At the HSE06 with spin-orbit coupling level, tetragonal KLiS [P4/nmm, #129] shows an excess of the least direct gap over the band gap by HSE06 with spin-orbit coupling of 0.03 eV and a narrowing of HSE06's band gap by spin-orbit coupling of 0.03 eV. According to HSE06 with spin-orbit coupling, monoclinic Ga$_{5}$As$_{3}$Se$_{3}$ [Cm, #8] has an excess of the least direct gap over the band gap by HSE06 with spin-orbit coupling of 0.00 eV and a narrowing of HSE06's band gap by spin-orbit coupling of 0.06 eV. At the HSE06 with spin-orbit coupling level, monoclinic BiHg$_{2}$I$_{2}$ [P2$_{1}$/c, #14] shows an excess of the least direct gap over the band gap by HSE06 with spin-orbit coupling of 0.06 eV and a narrowing of HSE06's band gap by spin-orbit coupling of 0.45 eV.